Mn23B6 in Fm-3m by DFT (r2SCAN) (remark: the magnetic order is undecided) => net magnetic moment μ 0.23 μB/atom
monoclinic Ir2 Sn1 Tb2 in C2/c, no. 15 by DFT (r2SCAN) (remark: 4f moments left out) => net magnetic moment μ 0.00 μB/atom